First-principles data

amorphous HfO₂ surface with 6.7 nm⁻² OH, modified by OH→Cl replacement at 5.0 nm⁻², recoil ejection of Cl from the surface, 7.69 eV Cl recoil perpendicular to and away from the surface, site 2.01 Å below the outermost atom, 3 Cl–Hf surface bonds, cell area 1.19 nm², 0 K, one run by r2SCAN molecular dynamics (remark: the fragment may still share charge with the slab where its flight was stopped; a learned potential made the glass) → rise of the Cl (at 8.38 fs) 0.53 Å, rise of the Cl (at 17.32 fs) 1.06 Å, rise of the Cl (at 26.32 fs) 1.53 Å, rise of the Cl (at 36.82 fs) 2.02 Å, rise of the Cl (at 48.82 fs) 2.53 Å, rise of the Cl (at 62.32 fs) 3.05 Å
α-cristobalite SiO2(101) with 4.9 single silanols per nm², band of the Si-O stretch of OH bonded to Si (mixed with the motion of the slab's own bonds; 2 modes per cell) at the reacting site before the step O-HfI3* + NH3 → O-HfI2(NH2)* + HI (earlier: HfI4 binds at O-H and loses I as HI), 1.6 nm² cell by r2SCAN+rVV10 (remark: such values missed their lab check in r2SCAN+rVV10) → harmonic wavenumber (intensity-weighted mean) 975 cm-1, harmonic wavenumber with D in place of H 952 cm-1
3C-silicon carbide, manganese interstitial (Mnᵢ), most stable configuration on the diffusion path by PBEsol (remark: not checked against measurements) → relaxation volume (charge +1, Fermi level at the valence band top) 7.3 Å³, relaxation volume (charge +1, Fermi level at the conduction band bottom) 6.7 Å³
O vacancy binding two H atoms in amorphous Ga-Zn-O (Ga:Zn = 1:5), mean across sites by DD-PBE0 + transition-state theory with r2SCAN prefactors (remark: a learned potential made the glass; not checked against measurements) → log10 of the lowest-barrier hop's rate per second (charge 0, from two H on metals to H2, at 100 °C) -14.2, log10 of the lowest-barrier hop's rate per second (charge 0, from two H on metals to H2, at 250 °C) -6.1, log10 of the lowest-barrier hop's rate per second (charge 0, from two H on metals to H2, at 400 °C) -1.6
Cl_O defect in a-In-Zn-O (In/Zn = 2/1), at a host O position coordinated by Zn (1.87 Å), In (2.04 Å) and Zn (2.05 Å) before substitution by r²SCAN (remark: a learned potential made the glass; not checked against measurements; one site in one model; one of its charges may have a lower form; includes a lasting rearrangement of the glass; in a larger cell the conduction band may take its electrons) → transition level below conduction band (+1/-1) -1.26 eV
w-aluminum nitride, sulfur-for-nitrogen substitution complexed with a germanium-for-aluminum substitution (SN–GeAl), charge -1, spin 1/2, about Cs symmetry, nucleus: Al with 4 N at 1.86 to 1.91 Å, 4.79 Å from the atom with the most spin, mean of 3 alike by r2SCAN on HSE06 geometries (remark: the sign means little, as η is near 1) → quadrupole coupling eQVzz/h of ²⁷Al -2.36 MHz
Mo segregated at the Σ3 (112)[1-10] symmetric tilt grain boundary in fcc Ir, one solute per 0.72 nm² of boundary area by PBEsol (remark: the same calculation in r2SCAN missed its lab check) → segregation energy from a substitutional site in bulk Ir (negative if bound) (most stable site) 0.08 eV
TiAlN₂ (titanium aluminum nitride) [I4₁/amd], vacancy-mediated migration of iridium, alloy with ordered site occupancy, diffusing atom at a N lattice site, forming a pair with a missing N atom by PBEsol on r2SCAN geometries (remark: not checked against measurements) → solute-vacancy binding energy (positive if they attract) 1.18 eV
baddeleyite (zirconia), iridium-for-zirconium substitution (IrZr), charge 0, spin 1/2, about C1 symmetry, nucleus: O with 1 Ir at 2.07 Å and 3 Zr at 2.19 to 2.32 Å, 2.07 Å from the atom with the most spin by r2SCAN on HSE06 geometries (remark: in a test radical the isotropic part was over 25% off the all-electron value) → isotropic ¹⁷O hyperfine coupling a -14.1 MHz, axial ¹⁷O hyperfine coupling b (A∥ = a + 2b) -8.99 MHz
amorphous Ir35Ti65, melt-quenched by PBEsol (remark: a learned potential made the glass) → typical distance from Ir to the nearest Ir 2.79 Å, typical distance from Ir to the nearest Ti 2.50 Å, typical distance from Ti to the nearest Ti 2.73 Å
rhombohedral LaAlO3 [R-3c], Sn on Al's site, in its lowest form at each charge by r²SCAN (remark: rough, as the host's stress is far from linear; not checked against measurements) → relaxation volume (charge +1, Fermi level at the valence band top) 13.6 Å³, relaxation volume (charge +1, Fermi level at the conduction band bottom) 12.6 Å³, slope of the formation energy with tensile biaxial strain in the (001) plane (charge +1, Fermi level at the valence band top) -286 meV/%, slope of the formation energy with tensile strain under uniaxial stress along [100] (charge +1, Fermi level at the valence band top) -64 meV/%
α-alumina, magnesium-for-aluminum substitution complexed with a carbon-for-aluminum substitution (MgAl–CAl), charge -1, spin 1/2, about C1 symmetry, nucleus: Al with 6 O at 1.82 to 2.12 Å, 3.18 Å from the atom with the most spin by HSE06 (remark: the isotropic part lacks core polarization) → isotropic ²⁷Al hyperfine coupling a 21.4 MHz, axial ²⁷Al hyperfine coupling b (A∥ = a + 2b) 1.92 MHz
otherwise hydrogen-covered silicon (110) face, band of the symmetric C-H stretch of CH3 bonded to Si (one mode per cell) at the reacting site after the step SiH3CH3(g) → SiH2CH3* + H* (at two bonded surface atoms (bare Ge and bare Ge)), slab model with a cell area of 1.3 nm² by rev-vdW-DF2 (remark: the product may have lower forms) → mean length of the stretching bonds 1.102 Å
NH₃ on Rh(211) with 1.7 hfac nm⁻² preadsorbed, 1.78 nm² cell, hfac: hexafluoroacetylacetonate by r2SCAN+rVV10//rev-vdW-DF2 (remark: the same calculation in rev-vdW-DF2 missed its lab check on clean surfaces; the layer has a lower arrangement that the search missed; the search may have missed a lower arrangement of the layer; the slab's lower magnetic state isn't used) → adsorption energy (negative if bound) -1.78 eV
Si diffusion along the Σ5 (001) twist grain boundary in bcc Mo by r²SCAN (remark: this method missed its lab check) → activation energy including any defect formation (along [310]) 2.65 eV, activation energy including any defect formation (along [-130]) 2.65 eV, activation energy in the easiest direction minus the bulk's -1.58 eV, activation energy in the easiest direction minus the bulk's, plus the segregation energy -2.55 eV
wurtzite gallium nitride, silicon-for-gallium substitution complexed with a manganese-for-gallium substitution (SiGa–MnGa), charge 0, spin 5/2, about Cs symmetry, nucleus: Ga with 4 N at 1.90 to 2.03 Å, 3.17 Å from the atom with the most spin, mean of 2 alike by HSE06 (remark: the isotropic part lacks core polarization) → principal ⁶⁹Ga hyperfine value (smallest in size) 8.05 MHz, principal ⁶⁹Ga hyperfine value (middle in size) 8.82 MHz, principal ⁶⁹Ga hyperfine value (largest in size) 10.3 MHz
h-boron nitride, aluminum-for-boron substitution complexed with an aluminum-for-boron substitution (AlB–AlB), at the measured lattice, charge +1, spin 1/2, about C2 symmetry, nucleus: B with 3 N at 1.41 to 1.43 Å, 1.41 Å from the atom with the most spin by DD-PBE0 on HSE06 geometries → isotropic ¹¹B hyperfine coupling a -24.1 MHz, axial ¹¹B hyperfine coupling b (A∥ = a + 2b) 3.38 MHz, quadrupole coupling eQVzz/h of ¹¹B 3.89 MHz, net spin on the atom (in its Voronoi cell) -0.002 electrons
Ga₂O₃ in the amorphous phase, O atom (bonded to 3 Ga; 3.71 Å from the defect) at interstitial H (charge -1; as a hydroxyl; nearest metals Ga at 2.5 Å, Ga at 2.5 Å, Ga at 2.7 Å, Ga at 3.2 Å and Ga at 3.2 Å) by HSE06 on r2SCAN geometries (remark: such values missed their lab check; a learned potential made the glass; metals trap two of the electrons) → quadrupole coupling C_Q of ¹⁷O 5.94 MHz
a-In–Ga–Zn–O with cation ratio In:Ga:Zn = 2:1:3, In atom (bonded to 5 O at 2.09 to 2.19 Å), pristine structure from quench run 5 by LAK on r2SCAN geometries (remark: such values missed their lab check, which had only other elements; a learned potential made the glass) → quadrupole coupling C_Q of ¹¹⁵In 283 MHz
diamond-cubic Ge [Fd-3m], Cr on Ge's site by DD-RSH-CAM (remark: an unsure finite-size correction; unreliable, as a larger cell changes the relaxation energy greatly; this method missed its lab check on levels) → relaxation energy (electron capture at charge 0) 0.12 eV
InGaZnO₄ (IGZO) [P2/m], lithium-for-zinc substitution complexed with an aluminum-for-zinc substitution (LiZn–AlZn), Ga and Zn ordered in rows, charge +1, spin 1/2, about C1 symmetry, nucleus: Zn with 4 O at 1.96 to 2.04 Å, 2.04 Å from the atom with the most spin by r2SCAN on HSE06 geometries → quadrupole coupling eQVzz/h of ⁶⁷Zn 12.7 MHz, net spin on the atom (in its Voronoi cell) 0.003 electrons
AlH(CH₃)₂* → AlH(CH₃)* + CH₃* on Ru-precovered, Al-terminated RuAl(100) (22.3 Ru/nm²), periodic surface cell of 1.07 square nanometres by harmonic transition-state theory on r2SCAN+rVV10//rev-vdW-DF2 (remark: the same calculation in rev-vdW-DF2 missed its lab check on clean surfaces' barriers; a bond is so stretched that an adsorbate may be little more than its pieces; the program warned about an electronic state; the surface itself rearranges; the layer rearranges into a lower form than its reference; the layer has a lower arrangement that the search missed; the layer is metastable; further bonds break past the saddle) → log10 of the backward rate constant in s⁻¹ (300 °C, per site at unit coverages) 8.3